Computed values

formula; symmetry; case; method; remark; result
zinc-blende GeSi; F-43m; Cr on Ge's site; DD-RSH-CAM; -; "nearest-neighbour Cr–Si distance, charge state 0 2.45 Å; Cr off-site displacement, q = 0 0.17 Å; nearest-neighbour Cr–Si distance, charge state -1 2.41 Å; Cr off-site displacement, q = -1 0.10 Å"
C40 MoSi2; -; chromium interstitial defect; r2SCAN; this charge state isn't settled; "nearest-neighbour Cr–Si distance, charge state 0 2.07 Å; nearest-neighbour Cr–Si distance, charge state -2 2.09 Å"